Computed values

Formula & Space group & Case & Method & Remark & Result \\
\hline
P-3m1 Ag2BaS2(0001) on Fm-3m PbSe(111) & - & - & r2SCAN+rVV10 with HSE06 band edges & - & valence band discontinuity ΔE$_{v}$ (positive if higher in Ag$_{2}$BaS$_{2}$) -1.15 eV; conduction band discontinuity ΔE$_{c}$ (positive if higher in Ag$_{2}$BaS$_{2}$) 0.523 eV \\
hexagonal ordered Mn$_{3}$Ge$_{0.5}$Si$_{0.5}$ & P-6m2, hexagonal & - & r2SCAN & - & calculated density 6.81 g/cm^3; ΔE vs. competing phases 62 meV atom⁻¹; cohesive energy 3.65 eV/atom; D(E$_{F}$) 0.50 per eV per atom \\
nickel germanide/InGaAs$_{2}$(001) & - & - & r2SCAN & - & interfacial energy γ 1.14 J m-2 \\
P-43m Cu3VS4(100) on Fm-3m KI(100) & - & - & r2SCAN+rVV10 with HSE06 band edges & - & valence band discontinuity ΔE$_{v}$ (positive if higher in Cu$_{3}$VS$_{4}$) 1.02 eV; conduction band discontinuity ΔE$_{c}$ (positive if higher in Cu$_{3}$VS$_{4}$) -1.69 eV \\
Fm-3m MgO(100) on F-43m LiAlGe(100) & - & - & r2SCAN+rVV10 with HSE06 band edges & - & valence band discontinuity ΔE$_{v}$ (positive if higher in MgO) -4.32 eV; conduction band discontinuity ΔE$_{c}$ (positive if higher in MgO) 2.05 eV \\
hexagonal Nb$_{3}$Te$_{4}$ & P6$_{3}$/m, hexagonal & partner: MgO(001), face: (1 0 0) & r2SCAN & - & work of adhesion to the (001) face of MgO calculated with the r²SCAN meta-GGA 0.49 J m-2; r2SCAN adhesion-to-cohesion ratio on the (001) surface of MgO 0.50 \\
KTa$_{0.25}$Nb$_{0.75}$O$_{3}$–Sr$_{0.5}$Pb$_{0.5}$HfO$_{3}$ heterointerface grown on Sr$_{0.5}$Pb$_{0.5}$HfO$_{3}$(001) & - & - & a dielectric-dependent hybrid+SOC & - & valence band discontinuity ΔE$_{v}$ (positive if higher in KTa$_{0.25}$Nb$_{0.75}$O$_{3}$) -0.505 eV; calculated energy gap of KTa$_{0.25}$Nb$_{0.75}$O$_{3}$ 2.82 eV; calculated energy gap of Sr$_{0.5}$Pb$_{0.5}$HfO$_{3}$ 4.27 eV \\
I-4 Cu2ZnSnS4(100) on P4/nmm SnO(001) & - & - & r2SCAN+rVV10 with HSE06 band edges & - & valence band discontinuity ΔE$_{v}$ (positive if higher in Cu$_{2}$ZnSnS$_{4}$) -0.797 eV; conduction band discontinuity ΔE$_{c}$ (positive if higher in Cu$_{2}$ZnSnS$_{4}$) 0.290 eV \\
cadmium(0001) on a lutetium oxide (110) substrate & - & - & r2SCAN+rVV10 & - & shortest nearest-neighbour distance across the interface 2.36 Å; dipole potential step across the interface 1.31 eV \\
AlB2-type yttrium disilicide (10-11) deposited on Zn$_{2}$PN$_{3}$(100) & - & - & r2SCAN+rVV10 with HSE06 band edges & this method failed a lab check: a barrier's change between two metals on one substrate & Schottky barrier to the conduction band 1.64 eV; Schottky barrier to the valence band 2.57 eV \\
orthorhombic ordered W$_{0.1875}$Mo$_{0.8125}$ & Amm2, orthorhombic & - & r2SCAN & - & bulk modulus K 282 GPa \\
bismuth indate–Ba$_{0.5}$Ca$_{0.5}$SnO$_{3}$ heterointerface grown on PbHfO$_{3}$(001) & - & - & a dielectric-dependent hybrid+SOC & - & valence band discontinuity ΔE$_{v}$ (positive if higher in BiInO$_{3}$) 1.43 eV; calculated energy gap of BiInO$_{3}$ 3.41 eV; calculated energy gap of Ba$_{0.5}$Ca$_{0.5}$SnO$_{3}$ 3.78 eV \\
tetragonal hafnium germanate (HfGeO$_{4}$) & I4$_{1}$/a, tetragonal & - & r2SCAN & - & high-frequency dielectric constant ε$_{∞}$ (r2SCAN) 4.34 \\
SrSn$_{0.25}$Ti$_{0.75}$O$_{3}$–calcium hafnate heterointerface grown on SrTiO$_{3}$(001) & - & - & a dielectric-dependent hybrid+SOC & this method failed a lab check: barrier for electrons & conduction band discontinuity ΔE$_{c}$ (positive if higher in CaHfO$_{3}$) 2.54 eV \\
strontium titanate (100)/trigonal silicon nitride (10-10) heterointerface, lattice match 2 & - & - & r2SCAN+rVV10 with HSE06 band edges & - & valence band discontinuity ΔE$_{v}$ (positive if higher in SrTiO$_{3}$) -0.498 eV; conduction band discontinuity ΔE$_{c}$ (positive if higher in SrTiO$_{3}$) -3.31 eV \\
hafnium ditelluride (0001) on a LaZn$_{5}$(0001) substrate & - & - & r2SCAN+rVV10 & - & work of separation per unit area 0.750 J m-2; shortest nearest-neighbour distance across the interface 2.80 Å; junction contact potential 1.20 eV \\
Y$_{5}$Ge$_{3}$/germanium(100) & - & - & r2SCAN & - & interfacial energy γ 0.210 J m-2 \\
pentavanadium trisilicide (110) on a titanium(10-11) substrate & - & - & r2SCAN+rVV10 & - & work of separation per unit area 4.63 J m-2; shortest nearest-neighbour distance across the interface 2.43 Å; junction contact potential 0.732 eV \\
strontium zinc oxide (001)/boron arsenide (111)B heterointerface & - & - & r2SCAN+rVV10 with HSE06 band edges & - & valence band discontinuity ΔE$_{v}$ (positive if higher in SrZnO$_{2}$) -3.46 eV; conduction band discontinuity ΔE$_{c}$ (positive if higher in SrZnO$_{2}$) -1.36 eV \\
gold(110) on a silver aluminate (10-10) substrate & - & - & r2SCAN+rVV10 & - & shortest nearest-neighbour distance across the interface 2.33 Å; dipole potential step across the interface 0.535 eV \\
magnesium(0001) on a ThRh$_{3}$(111) substrate & - & - & r2SCAN+rVV10 & - & work of separation per unit area 2.67 J m-2; shortest nearest-neighbour distance across the interface 2.57 Å; junction contact potential -0.0322 eV \\
platinum diarsenide (100)/bismuth oxybromide (001) heterointerface & - & - & r2SCAN+rVV10 with HSE06 band edges & - & valence band discontinuity ΔE$_{v}$ (positive if higher in PtAs$_{2}$) 2.48 eV; conduction band discontinuity ΔE$_{c}$ (positive if higher in PtAs$_{2}$) 0.404 eV \\
potassium niobate–Ba$_{0.5}$Ca$_{0.5}$TiO$_{3}$ heterointerface grown on PbTiO$_{3}$(001) & - & - & a dielectric-dependent hybrid+SOC & this method failed a lab check: barrier for electrons & conduction band discontinuity ΔE$_{c}$ (positive if higher in Ba$_{0.5}$Ca$_{0.5}$TiO$_{3}$) 0.578 eV \\
bismuth oxyfluoride (001) on a barium hexafluorotitanate (10-10) substrate & - & - & r2SCAN+rVV10 & - & work of separation per unit area 0.329 J m-2; shortest nearest-neighbour distance across the interface 2.46 Å; dipole potential step across the interface -0.168 eV \\
gold(110) deposited on Ge$_{2}$As$_{2}$Te$_{5}$(0001) & - & - & r2SCAN+rVV10 with HSE06 band edges & this method failed a lab check: a barrier's change between two metals on one substrate & Schottky barrier to the conduction band 0.0131 eV; Schottky barrier to the valence band 0.439 eV \\
tribarium silicate (112) on a beryllium selenide (110) substrate & - & - & r2SCAN+rVV10 & - & work of separation per unit area 0.247 J m-2; shortest nearest-neighbour distance across the interface 3.18 Å; dipole potential step across the interface -0.854 eV \\
Fm-3m BaSe(100) on R-3m RbLaSe2(10-14) & - & - & r2SCAN+rVV10 & - & work of separation per unit area 0.835 J m-2; shortest nearest-neighbour distance across the interface 3.11 Å; dipole potential step across the interface -0.344 eV \\
zirconium triselenide (101)/silica(101) [P4$_{3}$2$_{1}$2] heterointerface & - & - & r2SCAN+rVV10 with HSE06 band edges & - & valence band discontinuity ΔE$_{v}$ (positive if higher in ZrSe$_{3}$) 3.37 eV; conduction band discontinuity ΔE$_{c}$ (positive if higher in ZrSe$_{3}$) -3.27 eV \\
monolayer magnesium bromide stacked on monolayer gallium germanium telluride & - & - & HSE06 with r2SCAN's spin-orbit shift & - & calculated energy gap of GaGeTe 1.58 eV; calculated energy gap of MgBr$_{2}$ 5.90 eV \\
Al2Ti5N3 & R-3m & - & r2SCAN & - & weight gain in the first step of nickel uptake 10.5 % \\
AgPt on amorphous SiO2 & - & - & r2SCAN with HSE06 band edges & a learned potential made the glass; doubtful & Schottky barrier to the valence band 5.16 eV \\
tetragonal yttrium disilicide (103) deposited on V$_{2}$MoO$_{8}$(100) & - & - & r2SCAN+rVV10 with HSE06 band edges & this method failed a lab check: a barrier's change between two metals on one substrate & Schottky barrier to the conduction band -0.0223 eV; Schottky barrier to the valence band 1.97 eV \\